Calculated properties

At the r2SCAN+rVV10 level, an In substitutional on Nb (In_Nb) in NbMoS2Se2 [P-6m2] (1-in-4 replacement) (remark: doubtful: it includes the strain energy of another functional's geometry) shows a ΔE_sub of 3.9 eV.

At the DFT-LDA level, Sn3PbSe4 [Pm-3m] shows an isotropic aggregate V_P of 3.874 km/s, a polycrystalline shear wave velocity of 2.152 km/s and a Debye temperature from elastic constants of 241.2 K.

According to RPBE, a neutral Li interstitial in GeC7 [P-43m] (32-atom cell, Ge-rich) (remark: doubtful: it includes the strain energy of another functional's geometry) has a ΔE_f of 6.5 eV.

According to HSE06@PBE, a two-dimensional structure of GaS [P-6m2] (4-layer-thick film) has a CBM depth below vacuum of 3.6 eV.

At the r²SCAN level, YScAl4N6 [Cm] shows a theoretical E_gap of 1.8 eV.

According to r²SCAN, the (10-11) surface plane of Cu2HfP2 [P-3m1] (film 8.6 angstroms in thickness) (remark: doubtful: it includes the strain energy of another functional's geometry) has a γ_surf of 1.8 J/m^2.

According to GGA-PBEsol, Mg3ZnO4 [Cmmm] has a heat of formation of -2.4 eV/atom.

According to HSE06@PBE, a neutral vacancy on the Se sublattice (V_Se) (next to 1 Bi and 2 Sb) in a sheet of BiSbSeTe2 (20 atoms per supercell) has a theoretical widest gap in the density of states around E_F of 0.793 eV and a theoretical occupied-unoccupied gap of 0.428 eV.

At the DFT-LDA level, FeSe [P63/mmc] shows a D(E) averaged from about 0.2 eV below to about 0.2 eV above E_F of 1.142 states/eV per atom, a mean magnitude of the group velocity on the Fermi surface of 2.759 10⁵ m/s, a spin polarisation in the vicinity of the Fermi level of -34.30 % and a largest atomic spin magnetic moment of 1.635 Bohr magnetons.

At the r²SCAN level, the (001) surface plane of PdTe2 [Pa-3] (film 6.8 angstroms in thickness) shows a CBM depth below vacuum of 4.8 eV.

According to MS2, a neutral vacancy on the C sublattice (V_C) in Al2CTe [R3m] (28 atoms per supercell) (remark: doubtful: the moment doesn't fit the electron count, so bands are partly filled on this k-mesh) has a total spin magnetic moment of the cell of 1.831 Bohr magnetons and a largest atomic spin magnetic moment of 0.079 Bohr magnetons.

According to MACE-MPA-0+D3(BJ) (machine-learned potential), the (010) surface of CdZnO2 [Cm] (6.8 Å film) has a γ_surf of 1.0 J/m^2.